MACE-MPA-0 (machine-learned potential) run on LiMgPtBi in F-43m, cubic finished: elastic constant C11 = 64.94 GPa, elastic constant C12 = 64.91 GPa, elastic constant C44 = 24.45 GPa
r2SCAN run on Sr2Pd4ZnPb3 in P-4m2, tetragonal finished: density of states within about 0.2 eV of the Fermi level = 0.481 states/eV per atom
r2SCAN run on NbPd2 in Immm, orthorhombic, at 3 GPa finished: volume = 15.4 Å³ per atom
PBEsol run on NbAl4 in I4/m, tetragonal finished: computed band gap = 0.00 eV